First-principles data

VSi2 (vanadium disilicide) (P6222), one S atom captured by the Si monovacancy, S next to 5 V and 7 Si
functional: PBEsol on rescaled r2SCAN geometries
remark: not checked against measurements
binding energy Eb between the vacancy and the S interstitial (zero-point vibrations omitted, positive if binding is favourable): 6.92 eV
vacancy trap binding energy for the sulfur interstitial (attraction positive, r2SCAN ZPVE included): 6.93 eV

WC (tungsten monocarbide) (P-6m2), one S atom captured by the W monovacancy, S next to 2 C
functional: r2SCAN+rVV10 on rescaled r2SCAN geometries
remark: not checked against measurements
binding energy Eb between the vacancy and the S interstitial (zero-point vibrations omitted, positive if binding is favourable): 5.66 eV
vacancy trap binding energy for the sulfur interstitial (attraction positive, r2SCAN ZPVE included): 5.69 eV

Ti5Si3 (P63/mcm), S trapped at a vacancy of Si, S next to 9 Ti and 2 Si
functional: r2SCAN+rVV10 on rescaled r2SCAN geometries
remark: not checked against measurements
binding energy Eb between the vacancy and the S interstitial (zero-point vibrations omitted, positive if binding is favourable): 1.85 eV
vacancy trap binding energy for the sulfur interstitial (attraction positive, r2SCAN ZPVE included): 1.87 eV

WN (tungsten mononitride) (Pm-3m), one S atom captured by the N monovacancy, S next to 4 W and 8 N
functional: r2SCAN
remark: not checked against measurements; the lowest interstitial has a host atom off its site, which may take a high barrier to reach; in the undisturbed crystal it would dissolve less, bind to vacancies more strongly and perhaps move faster
binding energy Eb between the vacancy and the S interstitial (zero-point vibrations omitted, positive if binding is favourable): 3.32 eV
ZPE-corrected binding energy of interstitial sulfur to the vacancy (positive for attraction): 3.32 eV